First-principles data

With r²SCAN, we obtain for an O atom (bonded to 2 Ga and 1 Zn; 3.02 Å from the defect) at an O vacancy holding one H (charge +1; as H on metal; the missing O was bonded to 1 In and 2 Ga; nearest metals Ga at 2.1 Å, In at 2.5 Å, Ga at 2.6 Å, Ga at 3.2 Å and Ga at 3.4 Å) in amorphous indium gallium zinc oxide with an atomic ratio of In:Ga:Zn = 1:4:1 (remark: such values missed their lab check; a learned potential made the glass) a C_Q(¹⁷O) of 4.71 MHz and a ηQ of 0.62.

Calculations on interstitial H near the interface of Al2O3 on cation-terminated In0.5Ga0.5As(001) (0.1 Å into the amorphous Al2O3 from interface 1, the upper cation-terminated (001) face of In0.5Ga0.5As against Al2O3, bonded to 1 O at charge +1, bonded to 1 O at charge -1) with TASK (remark: one site in one model; one charge is only metastable; the H stays a proton, with its electrons on the stack's own atoms; the same calculation in HSE06 missed its lab check) yield a (0/-1) charge transition level above the VBM of In0.5Ga0.5As of 0.84 eV.

With HSE, we obtain for the Vac_Ge–F_i center in diamond-cubic Ge (at the measured lattice, charge -1, spin 1, about Cs symmetry, nucleus: Ge with 4 Ge at 2.45 to 2.48 Å, 6.68 Å from the atom with the most spin, mean of 2 alike) (remark: the ground state is unsure; probably depends on the cell's size; the isotropic part lacks core polarization) a ⁷³Ge principal hyperfine coupling constant of smallest magnitude of -7.15 MHz, a germanium-73 hyperfine tensor eigenvalue with the middle absolute value of -7.39 MHz and a principal component of A(⁷³Ge) with the largest absolute value of -8.91 MHz.

Calculations on one triplet O2 molecule in silicon-rich amorphous SiN:H network in which H makes up 13% of the atoms (Si52N56H16 cell) (deepest energy well in a single cell, centered 2.57 Å from the closest atom of the undisturbed matrix, with a closest contact of 2.53 Å between O and H) with rev-vdW-DF2 on r²SCAN+rVV10 geometries (remark: not checked against measurements; the glass is a bond-switching model; the search can miss sites where the gas takes an electron or reacts) yield an incorporation energy E_inc (free-gas reference, negative means bound) of -0.23 eV.

With optB88-vdW//rev-vdW-DF2, we obtain for N2O* → NO* + N*, Ru(0001), 3.1 Me-amd nm⁻² precoverage (1.59 nm² cell, Me-amd: N,N'-dimethylacetamidinate) (remark: the same calculation in rev-vdW-DF2 missed its lab check on clean surfaces' barriers; the clean surface's cell may differ in width) a ΔΔE_TS (covered − clean, each vs. gas phase) of 0.12 eV.

With rev-vdW-DF2, we obtain for Ti(CH3)Cl3 adsorbed on the Si-terminated (111) face of C54-type TiSi2 after preadsorption of 17.6 H atoms per nm² (simulation cell of 1.36 nm² in the surface plane) (remark: the layer has a lower arrangement that the search missed; the search may have missed a lower arrangement of the layer; may include a further rebuilding of the surface; a rough estimate, and no saddle; the path's top lies elsewhere) an energy barrier for the molecule to penetrate the adlayer, relative to the gas phase of 0.16 eV.

Calculations on an ordered monolayer of the carboxylic acid C9H18O2 (R-COOH → RCOO* + ½ H2, R = octyl) on clean platinum (111) surface (Γ = 5 molecules nm⁻², 1/cell) with rev-vdW-DF2 (remark: not checked against measurements) yield a SAM formation energy per molecule vs the unfunctionalized surface and gas-phase precursor (negative if exothermic) of -0.83 eV, an areal reaction energy ΔE/A (uncoated surface and gas as reference, ΔE < 0 favorable) of -4.2 eV/nm² and a work function of the bare surface of 5.99 eV.

Calculations on the reaction HCl* → Cl* + H* on Ru/Si-terminated CsCl-type RuSi(110) precovered with 3.1 Cl per nm² (0.97 nm² cell) with RPBE//rev-vdW-DF2 (remark: any barrier to entering the layer is left out) yield an apparent activation energy relative to the gas-phase reactant of 0.35 eV.

Calculations on a neutral Sn atom on Ge's site in clean Ge(111)-(2×2) adatom reconstruction (1.66 nm² slab cell) with r²SCAN+rVV10 yield a mean length of the Sn atom's bonds to the host (in an adatom's place) of 2.81 Å, a mean length of the Sn atom's bonds to the host (in the top atomic layer (a site that bears an adatom)) of 2.69 Å, a mean Sn–host bond distance, first atomic layer (threefold site) of 2.67 Å, an average bond length between Sn in the second atomic layer and its host neighbors of 2.65 Å, an average bond length between Sn in the third atomic layer and its host neighbors of 2.62 Å and an average bond length between a Sn atom in the sixth atomic layer and its host neighbors of 2.59 Å.

With HSE06 on r²SCAN geometries, we obtain for an In atom (neighbours O at 2.09, 2.09, 2.15, 2.17 and 2.19 Å; H at 1.92 Å; nearest metal In at 3.02 Å; 1.92 Å from the defect) at interstitial H (charge -1; as H on metal; nearest metals In at 1.9 Å, In at 1.9 Å, In at 2.4 Å, In at 3.1 Å and In at 3.2 Å) in non-crystalline In-Ga oxide of metal composition In:Ga = 3:1 (remark: such values missed their lab check, which had only other elements; a learned potential made the glass; usually not the lowest form at this charge) a quadrupole coupling constant C_Q of ¹¹⁵In of -152 MHz and a ηQ of 0.48.

Calculations on Re_W in tungsten carbide (W2C) (space group P-31m) (element-rich limits at μi = μi(pure element) or where a vacancy formation energy reaches zero, other compounds neglected) with optB86b-vdW on r²SCAN geometries (remark: not checked against measurements) yield a solution energy of Re under W-rich conditions, relative to bulk Re of 0.51 eV and a solution energy of Re under C-rich conditions, relative to bulk Re of 0.43 eV.

Calculations on a cubic-derived (Fm-3m) HfO2 (111) film with 5 layers of metal ions and vacuum on both sides (after replacement of 2 O with 2 NH per 44 Å² on each of the two surfaces) with r²SCAN+rVV10 (remark: not checked against measurements; the film left that phase as it relaxed, and what it became depends on the search) yield an interlayer relaxation between cation layers 1 and 2 relative to the bulk (numbered from the surface, averaged over both faces) of 0.3 % and an interlayer relaxation between cation layers 2 and 3 relative to the bulk (numbered from the surface, averaged over both faces) of 1.6 %.

Calculations on Te_O in α-quartz SiO2 (space group P3_221) (charge +1, spin 1/2, about C1 symmetry, nucleus: Te with 2 Si at 2.45 to 2.47 Å, part of the defect and with the most spin) with DD-PBE0 on HSE06 geometries yield a ∫(ρ↑ − ρ↓) dV over the atom's Voronoi cell of 0.792 electrons.

Calculations on the reaction of aqueous HF with Si(SiH3)3-H (a cluster model of silicon) that breaks the Si-H bond (no added explicit waters, c(etchant) = 1 mol dm⁻³, adduct-free direct pathway) with ωB97M-V/SMD//B3LYP-D4 (remark: this method missed its lab check; the change with temperature is unreliable) yield a Gibbs free energy barrier at 80 °C (largest rise from the reactants or any preceding minimum) of 181.6 kJ mol⁻¹ and a decadic logarithm of the Eyring–Polanyi rate per bond in s⁻¹ at 80 °C with etchant at 1 mol dm⁻³ of -14.0.

With ωB97M-V//ωB97X-D3(BJ), we obtain for the pre-reactive complex for the oxidative addition reaction IrCl3 + CH3OH → IrH(CH3O)Cl3 in the gas phase (spin triplet) (remark: not checked against measurements; strong spin-orbit coupling is left out) a 298 K enthalpy referenced to the isolated reactants of -132.1 kJ mol⁻¹.

Calculations on the oxidation of the Ge–Si bond in the SiGe cluster model GeH3-SiH3 by ClO⁻ in water (extra explicit H2O: 3, etchant: 1 mol/L, mechanism: one-step oxidation) with ωB97M-V/C-PCM//B3LYP-D4 (remark: this method missed its lab check) yield a relative Gibbs energy of the pre-reactive complex (25 °C, separated reactants as zero) of 40.0 kJ mol⁻¹, a Gibbs energy of the transition state relative to the separated reactants (Ge-O forms, Si-O forms, Ge-Si breaks and O-Cl breaks, 25 °C) of 58.8 kJ/mol and a ΔG(separated reactants → product complex) at 25 °C of -380.2 kJ mol⁻¹.